First-principles data

Within HISS+SOC, ordered In0.75Ga0.25As0.75Sb0.25 in Pm (-1.5% uniaxial strain along [001]) is found to have a calculated direct gap Eg,dir of 0.265 eV, a total energy per atom referenced to zero strain of 2.353 meV/atom and an axial stress under uniaxial loading (tensile positive) of -1.806 GPa.
Ti6PdCd in Pm-3 was studied in SCAN+rVV10, where its N(E) within ~0.2 eV of EF equals 1.133 states/eV per atom.
HfWO4 in Cmmm was studied in OFR2, where its N(E) within ~0.2 eV of EF equals 0.728 states/eV per atom.
Within HSE06, Y2CuO2 in I4/mmm is found to have an incompressibility of 78 GPa.
Within PBEsol, MgV2O6 in C2/m (-3.6% uniaxial strain along [100]) (remark: doubtful: a label or description may not fit the structure that was computed) is found to have a softest optical mode frequency at q = 0 (negative if unstable) of 107.2 cm⁻¹ and an average high-frequency dielectric constant of 4.233.
SrHgSi in P63/mmc (+1.6% uniaxial strain along [0001]) was studied in HSE06, where its calculated energy gap equals 0.00 eV.
Within PBEsol on HSE06 bands + spin-orbit coupling, YSc2InN4 in I-4m2 is found to have a spherically averaged electron mobility μn (300 K) of 255.3 cm2/V·s, an electron mobility perpendicular to the c axis at room temperature of 348.5 cm2/V·s, a c-axis electron mobility μn (300 K) of 68.79 cm2/V·s, a μn (∥ strain plane, avg., 300 K) of 348.5 cm2/V·s, an electron mobility perpendicular to the strained plane at room temperature of 68.79 cm2/V·s and an isotropically averaged hole mobility (T = 300 K) of 111.2 cm2/V·s.
ordered Sn0.375Ge0.25Si0.375 in Cm was studied in HSE06, where its atomic volume equals 26.0 Å^3/atom.